Calculated properties

| Formula | Symmetry | System | Theory | Remark | ΔE_sub [eV] |
|---|---|---|---|---|---|
| TiRuSi | Pnma | Nb substituting for Ti, 1 in 8 | r2SCAN meta-GGA | - | 0.51 |
| Ta3NbMoS10 | Cm | P substituting for S (site 7 of 10), 1 in 30 | r2SCAN+SOC | doubtful: it includes the strain energy of another functional's geometry | 2.14 |
| Cd2SeTe | #26 | As at the Se position (As_Se), site fraction 1/8 | r2SCAN meta-GGA | - | 2.10 |
| AgCuIn4 | #66 | Li at the Cu position (Li_Cu), site fraction 1/6 | GGA-PBEsol | - | -0.57 |
| PdGeS2Se | #12 | O at the S position (O_S) (2-fold site), site fraction 1/12 | r2SCAN+rVV10 | - | -1.30 |
| IrAs3 (iridium triarsenide) | #204 | Co at the Ir position (Co_Ir), site fraction 1/8 | r2SCAN meta-GGA | - | 0.97 |
| Si5C7 | #25 | P at the Si position (P_Si) (site 4 of 5), site fraction 1/20 | GGA-PBEsol | - | 1.16 |
| Ti5Sn3 | #193 | Lu at the Sn position (Lu_Sn), site fraction 1/12 | DFT-LDA | doubtful: it includes the strain energy of another functional's geometry | 2.65 |
| SiSe2 | P21/c | Te substituting for Se (site 3 of 4), 1 in 32 | r2SCAN+D3(BJ) | - | 0.72 |
| Cd3AsI3 | #6 | Sn at the As position (Sn_As), site fraction 1/4 | PET-OMat-S (machine-learned potential) | - | 1.16 |
| YHOS | #11 | Zr at the Y position (Zr_Y), site fraction 1/8 | r2SCAN meta-GGA | - | 2.42 |
| In7GaSe6S2 | #6 | P at the S position (P_S) (site 2 of 2), site fraction 1/4 | rVV10 | - | 1.80 |
| β-InSe | P63/mmc | Zn substituting for Se, 1 in 16 | DFT-LDA | doubtful: it includes the strain energy of another functional's geometry | 2.74 |
| CrB-type NbB | Cmcm | Zn substituting for Nb, 1 in 14 | GGA-PBEsol | - | 3.21 |
| cubic barium zirconate | - | Rh at the Zr position (Rh_Zr), site fraction 1/7 | GGA-PBEsol | doubtful: two programs disagree under PBEsol | 8.28 |
| Ba5SnGe2 | #69 | Rb at the Ba position (Rb_Ba) (14-fold site), site fraction 1/20 | r2SCAN meta-GGA | - | 0.74 |